Computed values

compound & case & theory & remark & energy barrier ΔE for ferroelectric switching [meV per 4-atom cell] \\
\hline
SnS-type SnSiSeTe monolayer with Si and Te on top and Sn and Se on the bottom & coherent switching, fixed cell & r2SCAN meta-GGA & not checked against measurements; the gap closes away from the polar form, so it's sensitive to the k-mesh & 228.89 \\
an SnS-type monolayer of SnGeS2 (Ge and S above, Sn and S below) & uniform polarization reversal at fixed lattice & DFT-LDA & not checked against measurements & 63.83 \\